the (100) CaHfV<sub>2</sub>O<sub>8</sub> surface in I-4m2 (3.5 Å film) was studied in PBEsol+U, where its electron affinity equals 3.98 eV.
Within r²SCAN, the (010) Fr<sub>2</sub>Na<sub>3</sub>I<sub>5</sub> surface in C2/m (4.9 Å film) is found to have a calculated smallest direct gap of 4.237 eV.
Within SevenNet-l3i5 (machine-learned potential), Ag<sub>2</sub>CuSbTe<sub>4</sub> in I-42m is found to have a volume of 32.4 Å³/atom.
Within PBEsol, the (100) Zn<sub>5</sub>S<sub>3</sub>Se<sub>2</sub> surface in Imm2 (5.8 Å film) is found to have an electron affinity of 3.72 eV.